Calculated properties

PBEsol (partly with r2SCAN force constants) + T-matrix and Boltzmann transport gives Ca replacing Si (CaSi) in 4H-silicon carbide (P6$_{3}$mc) (polytype 4H, cubic (k) Si site, charge state -2, N$_{def}$ = 1E20 cm^-3, direction-averaged, carrier scattering of phonons omitted) (remark: the same calculation in r2SCAN missed its lab check on dopants that give free carriers; the defect's scattering is probably a little low; from a small supercell, whose images affect the defect strongly) a lattice thermal conductivity κ$_{L}$ at room temperature for a boundary mean free path of 20 nm of 24.4 W/m·K, a lattice thermal conductivity κ$_{L}$ at room temperature for a boundary mean free path of 100 nm of 50.9 W/m·K and a lattice thermal conductivity κ$_{L}$ at room temperature for a boundary mean free path of 1000 nm of 86.0 W/m·K.